Calculated properties

SiC (space group F-43m, #216), Bi on Si's site at the extrinsic stacking fault on (111), defect charge of +1 by DFT (r2SCAN) => Bader charge of Bi (on the site nearest the fault plane) 1.44 e, distance from Bi to its nearest atom (on the site nearest the fault plane) 2.135 Å, Bader charge of Bi (far from the fault) 1.39 e, distance from Bi to its nearest atom (far from the fault) 2.139 Å
one Bi atom on free-standing monolayer h-BN with a six-atom hole (one ring) whose 6 rim atoms each carry one H, where it lands by r2SCAN+rVV10 => Bader charge of Bi 0.05 e, Hirshfeld moment of Bi 2.76 μB, net spin moment 3 μB, shortest Bi-H distance 3.48 Å, shortest Bi-N distance 4.12 Å, shortest Bi-B distance 4.13 Å
one Bi atom on a substrate-free 1H-MoSe2 single layer with an isolated Se vacancy in the upper atomic plane of Se, landing site for approach from below by r2SCAN+rVV10 => Bader charge of Bi 0.11 e, Hirshfeld moment of Bi 2.57 μB, net spin moment 3 μB, shortest Bi-Se distance 3.58 Å
GaAs (gallium arsenide) (space group F-43m, #216), Bi on As's site at the extrinsic stacking fault on (111), defect charge of 0 by r2SCAN (VASP) => Bader charge of Bi (on the site nearest the fault plane) -0.3 e, shortest Bi-Ga distance (on the site nearest the fault plane) 2.637 Å, displacement of Bi off its site (on the site nearest the fault plane) 0.01 Å, Bader charge of Bi (far from the fault) -0.3 e, shortest Bi-Ga distance (far from the fault) 2.638 Å, displacement of Bi off its site (far from the fault) 0.00 Å
GaN (gallium nitride) (space group P6_3mc, #186), Bi on N's site at the I2 stacking fault on (0001), defect charge of 0 by DFT (r2SCAN) => Bader charge of Bi (on the site nearest the fault plane) -0.72 e, distance from Bi to its nearest atom (on the site nearest the fault plane) 2.405 Å, Bader charge of Bi (far from the fault) -0.75 e, distance from Bi to its nearest atom (far from the fault) 2.411 Å, relaxation volume (far from the fault) 26.6 Å³
substitutional Bi on the Ta site in amorphous Ta2N, site average by DFT (r2SCAN) (remark: a learned potential made the glass) => Bader charge of Bi -0.26 e, Bader volume of Bi 22.8 Å³, magnetic moment of Bi 0.0 μB, distance from Bi to its nearest atom 2.61 Å
one Bi atom on suspended single-layer 1H-MoS2 with a pair of neighbouring V_S in the upper face, landing site for approach from below by r2SCAN+rVV10 => Bader charge of Bi 0.51 e, Hirshfeld moment of Bi 1.72 μB, net spin moment 1 μB, shortest Bi-S distance 2.57 Å
single Bi atom on unsupported single-vacancy (SV) graphene, one C removed and the 3 vacancy-edge atoms exchanged for N, relaxed adsorption geometry by r2SCAN+rVV10 => Bader charge of Bi 0.79 e, Hirshfeld moment of Bi 1.30 μB, net spin moment 2 μB, shortest Bi-N distance 2.37 Å
one Bi atom on free-standing monolayer 1H-WSe2 with one W vacancy, where it lands from above by r2SCAN+rVV10 => Bader charge of Bi 0.87 e, Hirshfeld moment of Bi 0.07 μB, net spin moment 3 μB, shortest Bi-Se distance 2.62 Å
Si (space group P6_3/mmc, #194), Bi on Si's site at the I3 (T2) stacking fault on (0001), defect charge of +1 by r2SCAN (VASP) => Bader charge of Bi (on the site nearest the fault plane) -0.3 e, shortest Bi-Si distance (on the site nearest the fault plane) 2.615 Å, displacement of Bi off its site (on the site nearest the fault plane) 0.01 Å, Bader charge of Bi (far from the fault) -0.3 e, shortest Bi-Si distance (far from the fault) 2.617 Å, displacement of Bi off its site (far from the fault) 0.02 Å
Bi interstitial in a-SiO2, defect charge 0, energetically preferred site of each cell, arithmetic mean over cells by DFT (r2SCAN) (remark: a learned potential made the glass) => Bader charge of Bi 0.12 e, net spin moment 3 μB
AlN (aluminum nitride) (space group P6_3mc, #186), Bi on N's site at the I1 stacking fault on (0001), defect charge of 0 by DFT (r2SCAN) => Bader charge of Bi (on the site nearest the fault plane) -2.12 e, distance from Bi to its nearest atom (on the site nearest the fault plane) 2.394 Å, Bader charge of Bi (far from the fault) -2.13 e, distance from Bi to its nearest atom (far from the fault) 2.392 Å, relaxation volume (far from the fault) 26.1 Å³
Mo (space group Im-3m, #229), Bi on Mo's site at the coherent twin boundary on (112) by DFT (r2SCAN) => Bader charge of Bi (on the site nearest the fault plane) -0.39 e, distance from Bi to its nearest atom (on the site nearest the fault plane) 2.824 Å, Bader charge of Bi (far from the fault) -0.39 e, distance from Bi to its nearest atom (far from the fault) 2.818 Å, relaxation volume (far from the fault) 7.0 Å³